(001) rutile VO2 surface, 6.8 Å thick film by LDA => mean distance to the nearest neighbour 1.817 Å, distance between the film's outermost nuclei 5.454 Å, shortest distance between two atoms 1.753 Å
(11-20) PtNi2Si6 surface (P-3m1), 3.9 Å thick film by PBE => mean distance to the nearest neighbour 2.347 Å, distance between the film's outermost nuclei 2.086 Å, shortest distance between two atoms 2.312 Å
WMoTe4 (Pm), sheet, 2 layers by PBE+D3(BJ) => mean distance to the nearest neighbour 2.741 Å, height between the outermost atoms 10.88 Å, mean spacing of the layers 6.739 Å
GaBi, thin film exposing the (110) face, thickness ~11 Å, P replacing the outermost Bi atoms by PBEsol => mean distance to the nearest neighbour 2.539 Å, height between the outermost atoms 8.463 Å, distance from a replaced site to the nearest atom of the rest of the film 2.340 Å
rock-salt TaC (Fm-3m), (001) surface, 8.9 Å film by PBEsol => mean distance to the nearest neighbour 2.126 Å, distance between the film's outermost nuclei 6.773 Å, shortest distance between two atoms 2.040 Å
VOCl (Pmmn), two-dimensional (2D) nanosheet, 2-layer slab by PBE+D3(BJ) => mean distance to the nearest neighbour 2.081 Å, height between the outermost atoms 13.06 Å, mean spacing of the layers 7.863 Å
(001) Ru2Pt surface (Immm), 12.2 Å thick film by PBEsol => mean distance to the nearest neighbour 2.617 Å, distance between the film's outermost nuclei 10.53 Å, shortest distance between two atoms 2.594 Å
(001) orthorhombic perovskite NaMgF3 surface, 5.4 Å thick film by r2SCAN => mean distance to the nearest neighbour 1.989 Å, distance between the film's outermost nuclei 4.530 Å, shortest distance between two atoms 1.893 Å
InGa2Al2Sb5 (R3m), (11-20) surface, 6.7 Å film by PBE => mean distance to the nearest neighbour 2.703 Å, distance between the film's outermost nuclei 5.298 Å, shortest distance between two atoms 2.670 Å
(10-10) CsC8 surface (P6/mmm), 17.2 Å thick film by PBEsol => mean distance to the nearest neighbour 1.617 Å, distance between the film's outermost nuclei 17.93 Å, shortest distance between two atoms 1.426 Å
Al3BN4, two-dimensional (2D) nanosheet by PBEsol => mean distance to the nearest neighbour 1.621 Å, height between the outermost atoms 0.000 Å, lattice constant a 5.946 Å, mean distance from B to its 3 nearest neighbours 1.514 Å, mean distance from Al to its 3 nearest neighbours 1.790 Å
Sc2InGaN4 (P21/m), (010) surface, 4.7 Å film by PBEsol => mean distance to the nearest neighbour 1.991 Å, distance between the film's outermost nuclei 3.371 Å, shortest distance between two atoms 1.829 Å
(100) BaCuNiAs2 surface (I-4m2), 6.3 Å thick film by PBE => mean distance to the nearest neighbour 2.548 Å, distance between the film's outermost nuclei 4.695 Å, shortest distance between two atoms 2.292 Å
(101) KFe2As2 surface (I4/mmm), 3.6 Å thick film by PBE => mean distance to the nearest neighbour 2.539 Å, distance between the film's outermost nuclei 2.642 Å, shortest distance between two atoms 2.327 Å
BVCGe (R3m), sheet, 1 layer by PBE+D3(BJ) => mean distance to the nearest neighbour 1.957 Å, height between the outermost atoms 4.226 Å, lattice constant a 2.732 Å
(010) TaWGeSi3 surface (Amm2), 4.6 Å thick film by PBEsol => mean distance to the nearest neighbour 2.558 Å, distance between the film's outermost nuclei 3.185 Å, shortest distance between two atoms 2.536 Å
InS (C2/m), two-dimensional (2D) nanosheet, number of layers: 1 by PBE+D3(BJ) => mean distance to the nearest neighbour 2.541 Å, height between the outermost atoms 3.149 Å, lattice constant a 3.913 Å, lattice constant b 11.01 Å
(11-20) Ti2OS2 surface (P-6m2), 6.7 Å thick film by PBEsol => mean distance to the nearest neighbour 2.148 Å, distance between the film's outermost nuclei 5.448 Å, shortest distance between two atoms 1.806 Å
NbW2CN2 (C2), (100) surface, 6.1 Å film by PBEsol => mean distance to the nearest neighbour 2.072 Å, distance between the film's outermost nuclei 4.894 Å, shortest distance between two atoms 2.024 Å
(101) RhPt surface (P4/mmm), 11.3 Å thick film by PBE => mean distance to the nearest neighbour 2.732 Å, distance between the film's outermost nuclei 8.989 Å, shortest distance between two atoms 2.727 Å
(10-10) 1T-NiTe2 surface, 16.6 Å thick film by PBE => mean distance to the nearest neighbour 2.552 Å, distance between the film's outermost nuclei 15.40 Å, shortest distance between two atoms 2.528 Å
(11-20) IrCuAl3 surface (P3m1), 8.4 Å thick film by PBE => mean distance to the nearest neighbour 2.481 Å, distance between the film's outermost nuclei 6.425 Å, shortest distance between two atoms 2.419 Å
(10-10) wurtzite InAs surface (P6_3mc), 14.9 Å thick film by r2SCAN => mean distance to the nearest neighbour 2.618 Å, distance between the film's outermost nuclei 13.04 Å, shortest distance between two atoms 2.551 Å
ThGe2, thin film exposing the (001) face, thickness ~10 Å, Hf replacing the outermost Th atoms by PBEsol => mean distance to the nearest neighbour 2.698 Å, height between the outermost atoms 8.065 Å, distance from a replaced site to the nearest atom of the rest of the film 2.753 Å
(001) CrB-type CaSi surface, 7.7 Å thick film by PBEsol => mean distance to the nearest neighbour 2.722 Å, distance between the film's outermost nuclei 6.195 Å, shortest distance between two atoms 2.358 Å
(010) YScIn2N4 surface (Cm), 6.6 Å thick film by PBEsol => mean distance to the nearest neighbour 2.138 Å, distance between the film's outermost nuclei 5.215 Å, shortest distance between two atoms 2.035 Å
Sc3Al2N5 (Immm), (010) surface, 4.4 Å film by PBE => mean distance to the nearest neighbour 2.085 Å, distance between the film's outermost nuclei 2.772 Å, shortest distance between two atoms 2.021 Å
(010) HfSiO4 surface (Cmmm), 6.5 Å thick film by PBEsol => mean distance to the nearest neighbour 1.826 Å, distance between the film's outermost nuclei 5.860 Å, shortest distance between two atoms 1.725 Å
La2SO6 (C2/c), (001) surface, 4.0 Å film by PBEsol => mean distance to the nearest neighbour 1.806 Å, distance between the film's outermost nuclei 2.193 Å, shortest distance between two atoms 1.482 Å
(010) NiCu5 surface (C2/m), 15.1 Å thick film by PBEsol => mean distance to the nearest neighbour 2.477 Å, distance between the film's outermost nuclei 13.70 Å, shortest distance between two atoms 2.439 Å
L12 TaCo3 (Pm-3m), (111) surface, 6.2 Å film by PBEsol => mean distance to the nearest neighbour 2.495 Å, distance between the film's outermost nuclei 4.069 Å, shortest distance between two atoms 2.491 Å
(001) rutile SnO2 surface (P4_2/mnm), 9.6 Å thick film by PBEsol => mean distance to the nearest neighbour 2.008 Å, distance between the film's outermost nuclei 8.292 Å, shortest distance between two atoms 1.970 Å